DFT results

We ran DFT-r2SCAN on Ba2TiO4 (Fmm2) and found that its largest longitudinal piezoelectric stress coefficient e is 5.12 C/m², its largest longitudinal piezoelectric strain coefficient d is 59.0 pC/N, its largest longitudinal piezoelectric voltage coefficient g is 72.8 mV m/N, its largest piezoelectric shear coefficient of any cut is 120.3 pC/N, its hydrostatic piezoelectric coefficient is 28.3 pC/N and its largest coupling k² of a plate's longitudinal thickness vibration is 28.7 %.